Calculated properties

Q: What does r2SCAN on HSE06 geometries give for a chlorine substitutional on oxygen paired with an aluminum vacancy defect in corundum (aluminum(III) oxide) (charge +1, spin 1/2, about C1 symmetry, nucleus: O with 4 Al at 1.87 to 2.00 Å, 2.33 Å from the atom with the most spin) (remark: the ground state is unsure; in a test radical the isotropic part was over 25% off the all-electron value)?
A: The isotropic part of the ¹⁷O hyperfine tensor is -16.4 MHz and the A<sub>dip</sub>(¹⁷O) (A∥ = A<sub>iso</sub> + 2A_dip) is -12.0 MHz.

Q: What does ωB97M(2)//PBE0-D3(BJ) give for the gas-phase reaction Hf(vinyl)(NMe2)3 → HfH(NMe2)3 + C2H2 (remark: not checked against measurements)?
A: The ΔH^‡(298 K), single step is 193.4 kJ/mol.

Task: estimate the r2SCAN meta-GGA result for a Ga atom (with a share of the trapped electrons; neighbours O at 1.91, 1.92 and 1.92 Å; nearest metal Zn at 2.51 Å; 1.6 Å from the defect) at an O vacancy (charge 0; the missing O was bonded to 1 Ga and 3 Zn; nearest metals Ga at 1.6 Å, Zn at 1.7 Å, Zn at 2.5 Å, Zn at 2.6 Å and Zn at 3.7 Å) in amorphous InGaZnO4 of low density (5.24 g/cm³) (remark: not checked against measurements; a learned potential made the glass; with the core hole its sign may differ).
Answer: initial-state contribution to the Ga 1s binding energy shift from the average over Ga atoms in the defect-free film 0.08 eV and initial-state Ga 1s core-level binding energy shift relative to the same atom in the defect-free structure -0.20 eV

Task: estimate the PBE0-D3(BJ) result for gaseous Pt(Me-amd)2 (Me-amd: N,N'-dimethylacetamidinato).
Answer: μ 0.00 D, ε<sub>HOMO</sub> -4.63 eV, computed HOMO–LUMO gap 4.43 eV, ZPE 690.4 kJ/mol, standard molar entropy S°_m(298 K) 571 J/(mol K) and strongest IR band position (harmonic) 1628 cm⁻¹

Task: estimate the harmonic transition-state theory on r2SCAN+rVV10//rev-vdW-DF2 result for the elementary step Al(C<sub>2</sub>H<sub>5</sub>)I<sub>2</sub>* + * → AlI<sub>2</sub>* + C<sub>2</sub>H<sub>5</sub>* on Al-terminated Al<sub>3</sub>Ti(110) (remark: the same calculation in rev-vdW-DF2 missed its lab check on barriers).
Answer: 200 °C forward rate constant, log10(k/s⁻¹) 9.2, 300 °C forward rate constant, log10(k/s⁻¹) 9.8, 400 °C forward rate constant, log10(k/s⁻¹) 10.1, lg(k<sub>rev</sub>/s⁻¹) at 300 °C, site-normalised, unit coverages 11.5 and log10 of the reaction probability per gas-surface collision at 300 °C 0.0

Task: estimate the GGA-PBEsol result for the band of the P-H stretch of PH2 bonded to Si (2 modes per cell) at the reacting site after the step PH3(g) → PH2* + H* (at the two atoms of one dimer (bare Si and bare C)) on bare Si(001) slab with the (2×1) reconstruction (cell area 2.4 nm²) (remark: not checked against measurements; the product may have lower forms).
Answer: infrared intensity per cell for polarization perpendicular to the surface 4.7 km/mol

Q: What does r2SCAN meta-GGA give for W on Hf's site next to a vacancy of Hf in monoclinic HfO2 in P21/c (charge -2)?
A: The average Bader charge of 2 Hf atoms 4.3 Å from the defect center is 2.63 e and the net atomic charge from Bader analysis for one Hf atom 4.5 Å from the center of the defect is 2.66 e.

Q: What does r2SCAN+rVV10 give for polar orthorhombic (Pca21) Hf<sub>0.5</sub>Zr<sub>0.5</sub>O<sub>2</sub> with In on 18.8% of the cation sites and compensating vacancies on 4.69% of the O sites (σ = 0, single SQS configuration, Hf<sub>13</sub>Zr<sub>13</sub>In<sub>6</sub>O<sub>61</sub>) (remark: the polar phase is strongly distorted; a more distorted form of the stress-free polar phase is lower)?
A: The effective coordination number of In is 6.3, the average bond length l<sub>av</sub> of In is 2.208 Å, the effective coordination number of Hf is 6.6, the average bond length l<sub>av</sub> of Hf is 2.128 Å, the effective coordination number of Zr is 6.4 and the average bond length l<sub>av</sub> of Zr is 2.132 Å.

Task: estimate the r2SCAN+rVV10//rev-vdW-DF2 result for the reaction CCCCC* → CCCC* + C* on Si-terminated C54-TiSi2(111) (remark: not checked against measurements; the surface itself rearranges).
Answer: Δ<sub>r</sub>E for separately adsorbed species 0.53 eV

Q: What does transition-state theory on PBE0-D3(BJ) give for the gas-phase reaction Ga(OMe)3 → GaH(OMe)2 + HCHO (remark: not checked against measurements)?
A: The log10[k∞(200 °C)/s⁻¹] is -5.5, the log10[k∞(300 °C)/s⁻¹] is -2.2 and the log10[k∞(400 °C)/s⁻¹] is 0.2.

Q: What does vdW-DF2 give for BH3 adsorbed on bare NiAl(110) (coverage 1.08 per nm², intact) (remark: the same calculation in r2SCAN+rVV10 missed its lab check; counts from the monomer, though the vapour can be largely dimers)?
A: The adsorption energy E<sub>ads</sub> (negative = exothermic) is -0.75 eV.

Task: estimate the ωB97X-D3(BJ) result for gaseous BCl(OEt)⁻ (singlet, in loosely held pieces, anion of: chloro(ethoxo)boron).
Answer: interatomic distance d(B-Cl) 5.913 Å and interatomic distance d(B-O) 1.262 Å

Task: estimate the r2SCAN+rVV10 result for a C atom (bonded to 3 H and C; one of 6 alike) of gaseous triisobutylaluminium (Al(iBu)3) (isolated molecule).
Answer: d_C-H 1.09 Å and internuclear distance of the carbon-carbon bond 1.53 Å

Q: What does ωB97M-V/SMD//B3LYP-D4 with no outer waters give for aqueous [Zr(O2)2(H2O)4] (distorted dodecahedral, singlet, ligand bound by 4 O; ligand, in any protonation state: peroxide)?
A: The ε<sub>HOMO</sub> is -8.452 eV, the LUMO energy (may be a diffuse state) is 0.555 eV, the solvation free energy (continuum model) is -398.0 kJ/mol and the molecular dipole moment is 24.13 D.

Task: estimate the HSE06-D3(BJ)//r2SCAN+rVV10 result for RuO4 adsorbed on a full inhibitor layer of HCOOH (bound by HCOOH + OH* → CHO2* + H2O; 1.4 per nm²), less one molecule per cell, on methylated amorphous SiO<sub>2</sub> as a model for SiOCH, with 2.8 Si–CH<sub>3</sub> nm⁻² and 1.4 OH nm⁻² (1.45 nm² supercell) (remark: not checked against measurements; one patch of a glass that a learned potential made; the slab may have a lower form).
Answer: molecular ΔE<sub>ads</sub> (negative for binding) -0.64 eV

Q: What does scalar-relativistic r2SCAN give for the scandium–molybdenum neutral-atom pair in isolation (lowest state identified, atoms colliding head-on, vs. initial relative kinetic energy) (remark: not checked against measurements)?
A: The classical turning point at 1 eV is 1.691 Å, the classical turning point at 3 eV is 1.610 Å, the classical turning point at 10 eV is 1.452 Å, the classical turning point at 30 eV is 1.264 Å, the classical turning point at 100 eV is 1.022 Å and the classical turning point at 300 eV is 0.803 Å.

Task: estimate the HSE06 on r2SCAN geometries result for InP (F-43m) with Se on 6.25% of the P sites (1.2×10²¹ cm⁻³) (periodic array of neutral dopants, at the undoped r2SCAN+rVV10 lattice, no spin-orbit coupling) (remark: not checked against measurements).
Answer: carrier group velocity at the Fermi surface divided by that of the pristine host band, corrected for the array's zone folding 1.01, fraction of spectral weight remaining in the unfolded band at the Fermi surface (FS) 86 %, fraction of the band's weight on selenium at the Fermi surface 4.9 % and host band weight on the substitution site before doping (at the Fermi surface) 2.7 %

Task: estimate the one-shot HSE06 on r2SCAN+rVV10 orbitals and geometries result for a free-standing (-111) film of 6 cation layers cut from monoclinic (P21/c) HfO2 (bare, doped with 1 Mg for Hf and 1 O vacancy per 44 Å² cell, dopants in the second cation layer) (remark: not checked against measurements; the k-mesh can miss a band edge).
Answer: vacuum level on the side nearer the dopants minus the valence band edge energy 7.77 eV, IP (far surface) 7.60 eV, χ (dopant-side surface) 2.80 eV, electron affinity E<sub>ea</sub> of the film face away from the dopants 2.63 eV and computed band gap (counting any surface states) 4.97 eV

Task: estimate the r2SCAN+rVV10 result for the reaction CH3* + H* → CH4(g) (recombinative desorption) at neighbouring atoms of two dimers in one row (Si-CH3 and Ge-H) on 2×1-reconstructed Si(001), otherwise H-terminated (2.36 nm² surface cell).
Answer: zero-point energy difference between transition state and initial state -0.11 eV

Task: estimate the DFT-LDA result for antipolar o-Hf<sub>0.5</sub>Zr<sub>0.5</sub>O<sub>2</sub> (Pbca) with 6.25% Gd cation substitution compensated by 1.56% vacancies on the O sublattice (polar-phase (111) in-plane lattice, ε<sub>∥</sub> = 0%, this phase in its lowest-energy epitaxial orientation, single quasirandom Hf<sub>15</sub>Zr<sub>15</sub>Gd<sub>2</sub>O<sub>63</sub> supercell) (remark: not checked against measurements).
Answer: short lattice constant of the pseudocubic cell 4.993 Å, second-longest pseudocubic lattice parameter 5.047 Å and largest pseudocubic lattice parameter 5.207 Å

Task: estimate the ωB97M-V//ωB97X-D3(BJ) result for the gas-phase dissociative electron attachment e⁻ + InMe2(OH2) → InMe2⁻ + H2O (remark: not checked against measurements).
Answer: thermochemical onset at 0 K -0.93 eV

Q: What does r2SCAN+rVV10 give for one Ag atom on free-standing graphene with a single C vacancy (where it lands, in a periodic sheet of 71 atoms)?
A: The work function on the side with the atom is 3.85 eV.

Task: estimate the r2SCAN meta-GGA result for a manganese substitutional on silicon in beta-trisilicon tetranitride (total spin moment of 3 μB in the 0 charge state and 4 μB in the -1 charge state).
Answer: mass-weighted displacement ΔQ between charge states 0 and -1 1.16 amu^½ Å and peak atomic displacement for the 0/-1 charge-state pair 0.12 Å

Q: What does r2SCAN+rVV10 give for tricarbonyl(trimethylenemethane)ruthenium adsorbed on a full inhibitor layer of benzenethiol (bound by PhSH → C6H5S* + ½ H2; 5.4 per nm²) on bare Cu(111) (1.48 nm² cell) (remark: not checked against measurements)?
A: The molecular ΔE<sub>ads</sub> (negative for binding) is -0.39 eV.

Q: What does scalar-relativistic Hartree-Fock give for the chlorine–mercury neutral-atom pair in isolation (pair energy minus the sum of the isolated-atom energies, lowest state found) (remark: not checked against measurements)?
A: The pair potential V(r) at r = 2.2 Å is -0.412 eV.

Task: estimate the HSE06 hybrid DFT result for a boron substitutional on phosphorus in zinc blende gallium monophosphide in #216 (charge state -2).
Answer: isotropic on-site force constant of B 15.2 eV/Å²

Task: estimate the vdW-DF2 result for 1,3-dimethylimidazol-2-ylidene adsorbed on TiN(111), with a full layer of O in the places of the next N, and H on one O in three (coverage 1.08 per nm², reacted: C5H9N2 (with H from the surface, unbound)) (remark: not checked against measurements; an idealized termination; other products may be lower).
Answer: energy of reactive adsorption from the gas phase, negative for exothermic adsorption -1.84 eV

Q: What does rev-vdW-DF2 give for the reaction Co(Me-amd)* → Co(CH3NC(CH3)NCH2)* + H* on Al/Co-terminated CoAl(110) (Me-amd: N,N'-dimethylacetamidinate)?
A: The d(C–H) at the transition state for the bond being cleaved is 1.45 Å, the abs(ν<sub>imag</sub>) at the TS, rigid slab is 716 cm⁻¹, the transition-state net Bader charge of the adsorbate is -0.99 e and the ZPE(TS) − ZPE(reactant state) is -0.13 eV.

Task: estimate the r2SCAN+rVV10//rev-vdW-DF2 result for the reaction NiCp(NO)* → Ni(Cp)* + NO* on Ni/Si-terminated NiSi(111) (remark: the same calculation in rev-vdW-DF2 missed its lab check).
Answer: transition-state energy relative to the adsorbed reactant 0.36 eV and saddle-point energy with respect to the gaseous reactant -2.90 eV

Q: What does HSE06 hybrid DFT give for a boron substitutional on arsenic in zinc blende gallium monoarsenide (most favourable atomic arrangement for each defect charge)?
A: The (2-/0) transition level above the valence band is 0.10 eV, the pressure coefficient of the (0/-2) charge transition level with respect to the valence band edge is 2 meV/GPa and the d(E<sub>C</sub> − E<sub>T</sub>)/dp, 0/-2 level is 115 meV/GPa.

Q: What does r2SCAN+rVV10//rev-vdW-DF2 give for the reaction Sc(Cp)* → Sc(cyclo[CCHCHCHCH])* + H* on Sc/Si-terminated ScSi(010) (axes c < a < b) (remark: this method puts whole depositions too far uphill; the program warned about an electronic state)?
A: The Δ<sub>r</sub>E for separately adsorbed species is -0.20 eV.

Task: estimate the PBE0-D3(BJ) on r2SCAN+rVV10 geometries result for the reaction Al-O + H2O → Al-OH + H-O of one molecule with one Al-O bond in amorphous-phase MgAl<sub>2</sub>O<sub>4</sub> (one reaction site chosen for a low transition state: 1.84 Å bond, attacked Al 5-fold coordinated by O, leaving O linked to 2 Al and 1 Mg, making angles of 94° and 141° with the bond) (remark: not checked against measurements; a learned potential made the glass; other bonds change too; the search is unsure in glasses with a metal).
Answer: pre-reaction complex (PRC) formation energy from the free gas molecule and the empty glass host -0.60 eV